compound  system  functional  remark  result
SiO2(101) (α-cristobalite, 4.9 single silanols/nm²)  gain peak (mostly the bend of OH bonded to Hf and Si) in the infrared difference spectrum (after less before, reacting groups only, field normal to the surface, 20 cm-1 line width) of the step O-H* + HfI4 → O-HfI3* + HI, 1.6 nm² per periodic cell  r2SCAN+rVV10  such values missed their lab check in r2SCAN+rVV10; the product may have lower forms  ν̃_harm 1153 cm^-1
hydroxylated m-HfO2(001) (7.6 μ-OH per nm²)  band of the bend of OH bonded to two Hf (the 2nd highest in wavenumber of 3 such; 4 modes per cell), 1.1 nm² per periodic cell  DFT (PBEsol)  such values missed their lab check in r2SCAN+rVV10  harmonic vibrational frequency (intensity-weighted average) 708 cm^-1
Ru(0001), with a quarter layer of O in hcp hollows (2×2)  band of the twist of CH2 bonded to C and Ru (mixed with the C-C stretch of CH bonded to two C and Pt; bend of CH bonded to two C and Pt; one mode per cell) at the reacting site after the step Pt(MeCp)Me3 → C9H15Pt* + H* (Pt(MeCp)Me3 dissociates at a C-H bond of the ring's methyl), 1.0 nm² per periodic cell  rev-vdW-DF2  such values missed their lab check in r2SCAN+rVV10; the product may have lower forms  ν̃_harm 1003 cm^-1
β-Si3N4(0001) covered with NH2 (6.0 nm⁻²) and NH (6.0 nm⁻²)  band of the antisymmetric Si-N stretch of N bonded to Hf and three Si (mixed with the Si-N stretch of NH bonded to Hf and Si; the lower in wavenumber of 2 such; one mode per cell) at the reacting site after the step N-Hf(NH2)(NMe2)2* + NH3 → N-Hf(NH2)2(NMe2)* + HNMe2 (earlier: Hf(NMe2)4 binds at N-H and loses NMe2 as HNMe2, then NH3 replaces the grafted group's NMe2 with NH2, releasing HNMe2), 1.5 nm² per periodic cell  DFT (PBEsol)  such values missed their lab check in r2SCAN+rVV10; another conformer than in r2SCAN+rVV10; the product may have lower forms  ν̃_harm 863 cm^-1